Simulation summary

| crystal | symmetry | experimental value | theory | remark | E_f [eV/atom] |
|---|---|---|---|---|---|
| Sr2TiNbO6 | P4/mmm | - | MACE-MPA-0 (machine-learned potential) | - | -3.1 |
| TaSiC2 | #186 | - | r2SCAN | doubtful: it includes the strain energy of another functional's geometry | 0.0 |
| nickel chromium sulfide (NiCr2S4) | #227 | - | PET-OMat-S (machine-learned potential) | - | -0.6 |
| ordered In0.75Ga0.25 | #65 | - | r2SCAN | - | 0.0 |
| molybdenum tin telluride (Mo3SnTe8) | #25 | - | LDA | doubtful: it includes the strain energy of another functional's geometry | -0.1 |
| TaWMoN3 | P-6 | - | PBEsol | - | -0.6 |
| lithium magnesium lead germanide (Li2MgPbGe2) | #160 | - | PBE | - | -0.2 |
| ordered In0.25Ga0.75S | #156 | - | PET-OMat-S+D3(BJ) (machine-learned potential) | - | -0.7 |
| BaCaHfZrO6 | Pmmm | - | r2SCAN | doubtful: it includes the strain energy of another functional's geometry | -3.6 |
| alpha-Al2O3 | R-3c | formation enthalpy -1675.7 kJ/mol, or -3.4735 eV/atom (rhombohedral, 298 K) | r2SCAN | doubtful: it includes the strain energy of another functional's geometry | -3.3 |
| SnBiVO5 | P-1 | - | PBE+U | - | -2.0 |
| rock-salt ScBi | - | - | r2SCAN | - | -0.9 |
| Ga3AsSb2 | #156 | - | SCAN | doubtful: it includes the strain energy of another functional's geometry | -0.2 |
| hafnium nickel antimonide (HfNi2Sb) | #194 | - | LDA | doubtful: it includes the strain energy of another functional's geometry | -0.6 |
| Ru6Ge2Si | P-6 | - | PBE | - | -0.1 |
| hafnium tantalum silicide (HfTa3Si4) | #6 | - | PBE | - | -0.5 |
| lead mercury telluride (PbHgTe2) | #166 | - | PBEsol | - | -0.2 |
| Hf3RuN4 | R-3m | - | rVV10 | doubtful: it includes the strain energy of another functional's geometry | -1.2 |
| hafnium zirconium chromium nitride (HfZr2CrN4) | #12 | - | PET-OMat-S (machine-learned potential) | - | -1.4 |
| In4PAs2Sb | #160 | - | PBEsol | - | -0.1 |
| titanium tantalum germanide (TiTaGe2) | #25 | - | PET-OMAD-S (machine-learned potential) | - | -0.4 |
| MoSiC2 | #160 | - | revTPSS | doubtful: it includes the strain energy of another functional's geometry | 0.2 |
| lutetium niobium oxide (LuNbO4) | #4 | - | PBEsol | doubtful | -3.1 |
| intermetallic Zr7V | #187 | - | PBEsol | - | 0.1 |